As substituting for Se in PbSe2 (I4/mcm) (1 in 16) was studied in PET-OMAD-S (machine-learned potential), where its substitution energy equals 0.7 eV.

The Ti(Sc) defect (8-fold site) in Sc5Si3 (P63/mcm) (1 in 30) was studied in hybrid DFT (HSE06), where its substitution energy equals 0.4 eV.